Simulation summary

H occupying an interstitial site at the coincidence-site-lattice (CSL) interface of tetragonal WSi2(110) and WC-structured TaN(0001) with Ta termination, A = 0.71 nm² per solute, coincidence lattice of 4:9 surface meshes, azimuthal rotation 0.2°, TaN strained by 3.1% and 2.3% | r2SCAN (remark: not checked against measurements; an idealized interface, with no sites tried inside the TaN) | segregation energy at the most stable site, relative to an interstitial site in bulk WSi2 (negative = favourable): -1.48 eV